DFT results

SiF2 adsorption complex on clean Mo(110), not dissociated, surface concentration 0.89E14 cm-2 by rev-vdW-DF2 -> shortest bond from adsorbate Si to surface Mo 2.46 Å